AuGeBi [P3m1, no. 156]; r²SCAN; compression modulus: 30 GPa
hexagonal tantalum diboride; PET-MAD-S 1.6 (machine-learned potential); lowest Γ-point phonon frequency excluding acoustic modes (imaginary reported as negative): 419.8 1/cm
CaBa₂Na₃P₂As [Amm2, no. 38]; r²SCAN; computed bandgap energy: 1.54 eV
RhCuLaGe₂ [I4̄m2, no. 119]; PET-OMat-S (machine-learned potential) (remark: without LO-TO splitting); maximum zone-center phonon frequency (no LO-TO splitting): 217 1/cm